When Co2TaAl (Fm-3m, #225) is calculated with DFT-r2SCAN, the calculated band gap is 0.00 eV.